Calculated properties

We ran r2SCAN on the recoil ejection of HfCl4 from the surface of reconstructed clean monoclinic HfO2(001) after O → 2 Cl replacement at a density of 5.7 per nm² (outward normal recoil on the HfCl4 moiety as a whole, bridging ligands shared with neighbours included, surface coordination 1 Hf-O/2 Cl-Hf, Hf 1.98 Å down from the highest atom, 1.06 nm² surface cell, 0 K) and found that its pre-recoil Hf–O bond distance between the kicked species and the surface is 2.01 Å, its mean length of its Cl-Hf bonds to the surface before the kick is 2.69 Å, its mean Hf-Cl bond length within the group before the kick is 2.40 Å, its net Bader (AIM) charge on the group in the pre-recoil state is -0.01 e, its pre-kick Bader charge of the kicked Hf is 2.40 e and its average Bader charge on the bonded Hf neighbours prior to recoil is 2.58 e.